Q: What does HSE give for a substitutional Sr impurity at the Hf site complexed with a substitutional Sr impurity at the Hf site in polar orthorhombic hafnium dioxide (Pca2$_{1}$) (charge -1, spin 1/2, about C1 symmetry, nucleus: Sr with 8 O at 2.33 to 2.96 Å, part of the defect, 2.33 Å from the atom with the most spin) (remark: the electron may be partly the host's own; the isotropic part lacks core polarization)?
A: The smallest-magnitude principal value of the ⁸⁷Sr hyperfine tensor is -12.3 MHz, the ⁸⁷Sr A-tensor principal component (second largest in magnitude) is -12.4 MHz and the strontium-87 hyperfine tensor eigenvalue with the largest absolute value is -33.3 MHz.